Relaxed structures from a DFT study of Sb on Se's site in MgZnSe2 (P-4m2)

They can include metastable forms and reference structures, such as a clean host or a free molecule. Learned potentials proposed many of the starting structures, and made any amorphous part.

A periodic cell (Mg12SbSe23Zn12, charge +1), relaxed in DD-RSH-CAM:
48
Lattice="-4.0806 -8.1612 -5.8158 4.0806 -8.1612 5.8158 -8.1612 4.0806 5.8158" pbc="T T T"
Zn -2.09 -10.083 -2.968
Zn -6.331 -5.999 -2.745
Se -2.225 -12.235 -1.743
Se -6.121 -8.111 -1.476
Se -2.012 -8.161 -1.448
Se -6.239 -4.017 -1.295
Se -1.967 -3.985 -1.27
Mg 0.014 -8.341 0.019
Mg -8.135 -8.129 0.039
Mg -4.081 -8.131 0.009
Mg -4.109 -4.016 0.074
Mg -8.278 -4.021 0.162
Mg 0.08 -3.983 0.175
Se -4.003 -10.227 1.428
Se -0.039 -6.227 1.426
Se -4.04 -6.094 1.487
Se -0.037 -1.753 1.471
Se -0.001 -10.919 1.581
Se -8.161 -6.11 1.567
Se -8.116 -1.979 1.623
Se -4.105 -1.998 1.589
Sb -0.012 -13.693 1.742
Zn -6.029 -10.225 2.811
Zn -6.053 -6.059 2.86
Zn -2.027 -6.13 2.901
Zn -2.047 -1.97 2.926
Zn -2.109 -10.304 2.979
Zn -6.105 -2.02 3.034
Zn -10.034 -1.91 3.14
Se -5.928 -8.159 4.16
Se 1.923 -8.176 4.204
Se -6.107 -12.192 4.297
Se -2.004 -8.199 4.262
Se -2.026 -4.065 4.259
Se -6.109 -4.123 4.378
Se -6.119 0.039 4.404
Mg -8.173 -8.207 5.122
Mg -4.012 -8.184 5.836
Mg -4.026 -4.083 5.812
Mg -0.016 -4.124 5.794
Mg -0.029 -8.169 5.851
Se -4.085 -6.124 7.318
Se -0.08 -6.119 7.338
Se -4.045 -2.042 7.317
Zn -6.161 -2.093 8.58
Zn -6.05 -6.237 8.767
Zn -2.085 -6.13 8.766
Mg -4.156 -3.938 11.39

A periodic cell (Mg12SbSe23Zn12, net moment 1 μB), relaxed in DD-RSH-CAM:
48
Lattice="-4.0806 -8.1612 -5.8158 4.0806 -8.1612 5.8158 -8.1612 4.0806 5.8158" pbc="T T T"
Zn -2.051 -10.142 -2.923
Zn -6.258 -6.101 -2.798
Se -2.123 -12.234 -1.603
Se -6.157 -8.183 -1.441
Se -1.983 -8.193 -1.43
Se -6.176 -4.036 -1.432
Se -2.001 -4.036 -1.425
Mg -8.181 -8.162 0.046
Mg -4.073 -8.153 -0.008
Mg -4.089 -4.063 -0.001
Mg -8.202 -4.05 0.063
Mg 0.025 -4.029 0.064
Se -0.023 -10.335 1.482
Se -4.064 -10.208 1.475
Se -8.162 -6.111 1.528
Se -4.062 -6.109 1.486
Se -0.02 -6.129 1.48
Se -4.061 -2.037 1.524
Se -0.004 -1.914 1.488
Sb 0.006 -14.281 1.624
Se -8.089 -2.019 1.556
Zn 2.016 -10.269 2.873
Zn -6.098 -10.21 2.86
Zn -2.059 -10.222 2.914
Zn -6.087 -6.091 2.878
Zn -2.041 -6.123 2.907
Zn 2.01 -6.137 2.863
Zn -2.033 -2.011 2.92
Zn -10.063 -2.031 3.039
Zn -6.071 -2.039 2.951
Se -6.071 -12.254 4.248
Se -6.051 -8.158 4.235
Se 1.944 -8.195 4.218
Se -2.042 -8.169 4.294
Se -6.102 -4.094 4.331
Se -2.028 -4.075 4.291
Se -6.123 0.007 4.346
Mg -8.175 -8.118 5.547
Mg -4.067 -8.181 5.824
Mg -0.019 -8.172 5.826
Mg -4.053 -4.09 5.809
Mg -0.006 -4.1 5.819
Mg -8.115 -4.142 5.871
Se -4.103 -6.131 7.309
Se -0.059 -6.135 7.316
Se -4.087 -2.061 7.33
Zn -2.071 -6.158 8.706
Mg -4.112 -4.122 11.374

A periodic cell (Mg12SbSe23Zn12, charge -1), relaxed in DD-RSH-CAM:
48
Lattice="-4.0806 -8.1612 -5.8158 4.0806 -8.1612 5.8158 -8.1612 4.0806 5.8158" pbc="T T T"
Zn -2.051 -10.163 -2.912
Zn -6.124 -6.112 -2.907
Zn -2.03 -6.118 -2.891
Se -2.07 -12.215 -1.553
Se -6.152 -8.18 -1.458
Se -1.989 -8.175 -1.458
Se -6.179 -4.052 -1.455
Se -1.999 -4.057 -1.464
Mg -4.055 -12.263 0.017
Mg -8.172 -8.163 0.034
Mg -4.07 -8.167 -0.023
Mg -4.082 -4.062 -0.042
Mg -8.211 -4.037 0.035
Sb 0.01 -14.276 1.43
Se -4.082 -10.203 1.498
Se -0.03 -10.157 1.507
Se -8.161 -6.102 1.507
Se -4.048 -6.105 1.466
Se 0.007 -6.125 1.522
Se 0.003 -2.086 1.513
Se -4.034 -2.045 1.504
Se -8.1 -2.025 1.554
Zn -6.12 -10.212 2.907
Zn -2.055 -10.213 2.925
Zn 1.998 -10.239 2.892
Zn -6.083 -6.099 2.86
Zn -2.039 -6.125 2.915
Zn 2.042 -6.13 2.935
Zn -6.058 -2.035 2.903
Zn -2.016 -2.029 2.933
Se -6.088 -8.13 4.245
Se -6.111 -12.277 4.263
Se -2.051 -8.159 4.322
Se 1.998 -8.2 4.266
Se -6.09 -4.081 4.305
Se -2.025 -4.088 4.323
Se -6.112 -0.002 4.321
Mg -8.161 -8.046 5.72
Mg -8.179 3.969 5.732
Mg -4.102 -8.189 5.822
Mg 0.007 -8.159 5.821
Mg -8.121 -4.065 5.831
Mg -4.064 -4.092 5.822
Mg -8.141 -0.019 5.838
Se -4.119 -6.138 7.31
Se -0.041 -6.138 7.328
Se -4.091 -2.055 7.334
Zn -2.067 -6.146 8.69

A periodic cell (Mg12SbSe23Zn12, charge +1, net moment 2 μB), relaxed in DD-RSH-CAM:
48
Lattice="-4.0806 -8.1612 -5.8158 4.0806 -8.1612 5.8158 -8.1612 4.0806 5.8158" pbc="T T T"
Zn -6.452 -6.106 -2.681
Zn -1.865 -6.11 -2.629
Se -2.141 -12.234 -1.635
Se -6.095 -8.181 -1.487
Se -6.113 -4.042 -1.464
Se -1.979 -8.227 -1.406
Se -1.98 -4.004 -1.399
Mg -8.155 -8.165 0.025
Mg -4.052 -8.154 0.03
Mg -4.056 -4.073 0.041
Mg -8.17 -4.058 0.06
Se -0.002 -10.325 1.497
Se -4.067 -10.214 1.485
Se -8.141 -6.119 1.507
Se -4.072 -6.118 1.509
Se -0.021 -6.125 1.476
Se -4.102 -2.03 1.522
Se -0.005 -1.919 1.499
Sb 0.094 -14.286 1.602
Se -8.16 -2.025 1.556
Zn -6.103 -10.208 2.864
Zn -2.049 -10.192 2.888
Zn -10.193 -6.062 2.868
Zn -6.097 -6.105 2.903
Zn -2.036 -6.125 2.907
Zn -2.059 -2.045 2.884
Zn -6.115 -2.039 2.951
Se 1.934 -8.182 4.189
Se -6.065 -12.24 4.278
Se -6.072 -8.181 4.274
Se -2.047 -8.172 4.296
Se -6.109 -4.091 4.324
Se -2.032 -4.073 4.283
Se -6.099 0.017 4.329
Mg -8.226 -8.011 5.511
Mg -4.065 -8.176 5.83
Mg -0.016 -8.195 5.8
Mg -4.057 -4.086 5.794
Mg -0.008 -4.066 5.788
Mg -8.098 -4.134 5.878
Mg -8.095 0.051 5.883
Se -4.067 -6.123 7.301
Se -0.027 -6.125 7.27
Se -4.064 -2.056 7.304
Zn -6.134 -2.051 8.637
Zn -6.103 -6.182 8.674
Zn -2.049 -6.142 8.71
Mg -4.146 -4.23 11.331

A periodic cell (Mg12SbSe23Zn12, charge +3, net moment 2 μB), relaxed in DD-RSH-CAM with forces of up to 0.12 eV/Å left:
48
Lattice="-4.0806 -8.1612 -5.8158 4.0806 -8.1612 5.8158 -8.1612 4.0806 5.8158" pbc="T T T"
Zn -6.452 -6.102 -2.772
Se -6.108 -8.122 -1.476
Se -6.09 -4.071 -1.518
Se -2.042 -4.125 -1.481
Se -1.899 -8.326 -1.336
Se -1.871 -12.527 -1.154
Mg -4.094 -8.221 0.037
Mg -8.087 -4.199 0.039
Mg -4.082 -4.116 0.023
Mg 0.018 -4.006 0.036
Mg 0.14 -8.04 0.354
Sb -0.398 -13.507 0.734
Se -0.039 -10.36 1.413
Se -4.112 -10.228 1.532
Se -3.92 -6.162 1.466
Se -8.115 -2.137 1.504
Se -0.119 -1.907 1.498
Se -4.1 -2.115 1.553
Se -8.083 -6.234 1.67
Se 0.053 -5.945 1.659
Zn -10.262 -5.634 2.488
Zn -6.125 -10.25 2.944
Zn -2.071 -10.185 2.874
Zn -5.78 -6.229 2.941
Zn -1.996 -6.122 3.023
Zn -6.093 -2.14 2.968
Zn -2.136 -2.019 2.999
Zn -9.607 -2.123 3.346
Se 1.891 -8.326 4.229
Se -2.086 -8.205 4.315
Se -6.058 -12.302 4.361
Se -6.185 -8.213 4.379
Se -6.186 -4.227 4.392
Se -2.034 -4.057 4.351
Se -6.12 -0.086 4.363
Mg -8.172 -6.607 4.612
Mg -0.076 -8.273 5.834
Mg -4.107 -8.207 5.845
Mg -4.071 -4.146 5.856
Mg -0.073 -4.117 5.92
Mg -4.087 -0.088 5.866
Se -4.069 -6.186 7.335
Se -0.111 -6.213 7.306
Se -4.063 -2.113 7.363
Zn -6.133 -6.262 8.602
Zn -2.092 -6.21 8.788
Zn -6.047 -2.177 8.762
Mg -4.17 -4.203 11.349

A periodic cell (Mg12SbSe23Zn12, charge +2, atomic moments summing to 0.5 μB), relaxed in r2SCAN+rVV10 with forces of up to 0.11 eV/Å left:
48
Lattice="-4.0806 -8.1612 -5.8158 4.0806 -8.1612 5.8158 -8.1612 4.0806 5.8158" pbc="T T T"
Zn -2.271 -10.098 -2.917
Zn -6.584 -6.131 -2.639
Se -2.125 -12.163 -1.594
Se -6.089 -8.176 -1.525
Se -2.037 -8.081 -1.541
Se -6.082 -4.089 -1.528
Se -1.972 -4.001 -1.537
Mg -4.068 -12.197 0.047
Mg -4.062 -8.17 0.012
Mg -3.99 -4.104 -0.035
Mg -8.058 -8.239 0.1
Mg -0.101 -8.002 0.143
Mg -8.118 -4.148 0.076
Sb 0.451 -13.937 0.933
Se -0.064 -10.253 1.394
Se -4.002 -6.125 1.536
Se -4.078 -2.107 1.548
Se -0.091 -1.881 1.459
Se -4.157 -10.178 1.581
Se -0.045 -5.973 1.566
Se -7.953 -2.163 1.632
Se -8.147 -6.206 1.697
Zn -6.017 -5.606 2.611
Zn -2.072 -10.222 2.837
Zn 2.014 -6.075 2.881
Zn -2.068 -2.067 2.897
Zn -10.045 -1.913 2.878
Zn -6.145 -10.449 2.98
Zn -2.005 -6.103 3.024
Zn -5.998 -2.097 3.057
Se 1.883 -8.181 4.13
Se -6.026 -12.481 4.306
Se -2.083 -8.212 4.262
Se -2.032 -4.063 4.346
Se -6.023 -0.069 4.396
Se -6.144 -4.158 4.48
Se -6.274 -8.728 4.817
Mg -8.109 -6.982 4.771
Mg -0.034 -8.273 5.785
Mg -8.128 0.106 5.821
Mg -3.977 -8.296 5.941
Mg -4.016 -4.15 5.91
Se -0.023 -6.182 7.248
Se -4.057 -6.215 7.355
Se -4.063 -2.105 7.421
Zn -6.177 -6.144 8.595
Zn -2.018 -6.315 8.703
Mg -4.189 -4.174 11.294
